DFT results

We ran DD-RSH-CAM on Er at the Ti position in cubic strontium titanate (space group No. 221) and found that its distance from the Er atom to its nearest neighbour, O (charge +1) is 2.13 Å, its displacement of the Er atom from the lattice site (charge +1) is 0.10 Å, its distance from the Er atom to its nearest neighbour, O (charge -1) is 2.14 Å and its displacement of the Er atom from the lattice site (charge -1) is 0.00 Å.